Computed values

formula; symmetry; system; method; result
Zn8Sn; I4/mmm; on the lattice of Cu8Sn; PET-OMat-S (machine-learned potential); "single-crystal elastic constant C44 9.45 GPa; Poisson's ratio (Voigt–Reuss–Hill average) 0.441"
Zr4C2SO; R-3m; -; SevenNet-l3i5 (machine-learned potential); "single-crystal elastic constant C44 72.11 GPa; Poisson's ratio (Voigt–Reuss–Hill average) 0.331; polycrystalline longitudinal sound velocity 6.837 km/s; transverse acoustic velocity vT in polycrystalline form 3.438 km/s; Debye temperature from elastic wave velocities 472.5 K"
CoCuAs; F-43m; -; r2SCAN; "single-crystal elastic constant C44 45.46 GPa; Poisson's ratio (Voigt–Reuss–Hill average) 0.402; polycrystalline longitudinal sound velocity 4.930 km/s; transverse acoustic velocity vT in polycrystalline form 1.999 km/s; Debye temperature from elastic wave velocities 281.2 K"
RbCrTeO6; P312; -; PET-OMat-S (machine-learned potential); "single-crystal elastic constant C44 11.41 GPa; Poisson's ratio (Voigt–Reuss–Hill average) 0.340; polycrystalline longitudinal sound velocity 4.198 km/s; transverse acoustic velocity vT in polycrystalline form 2.069 km/s; Debye temperature from elastic wave velocities 271.6 K"
LiSr2CuO4; P4/mmm; on the lattice of LiSr2AgO4; PBEsol; "single-crystal elastic constant C44 38.56 GPa; Poisson's ratio (Voigt–Reuss–Hill average) 0.276; polycrystalline longitudinal sound velocity 5.300 km/s; transverse acoustic velocity vT in polycrystalline form 2.950 km/s; Debye temperature from elastic wave velocities 409.8 K"
KB2BiO6; R-3; -; SevenNet-0 (machine-learned potential); "single-crystal elastic constant C44 14.97 GPa; Poisson's ratio (Voigt–Reuss–Hill average) 0.254; polycrystalline longitudinal sound velocity 4.007 km/s; transverse acoustic velocity vT in polycrystalline form 2.302 km/s; Debye temperature from elastic wave velocities 314.7 K"
CdZn2HgTe4; I-4; -; Stillinger-Weber (force field); "single-crystal elastic constant C44 23.09 GPa; Poisson's ratio (Voigt–Reuss–Hill average) 0.327; polycrystalline longitudinal sound velocity 3.365 km/s; transverse acoustic velocity vT in polycrystalline form 1.706 km/s; Debye temperature from elastic wave velocities 181.2 K"
NbRh2; I4/mmm; -; MACE-MPA-0 (machine-learned potential); "single-crystal elastic constant C44 91.08 GPa; Poisson's ratio (Voigt–Reuss–Hill average) 0.347; polycrystalline longitudinal sound velocity 5.457 km/s; transverse acoustic velocity vT in polycrystalline form 2.638 km/s; Debye temperature from elastic wave velocities 354.0 K"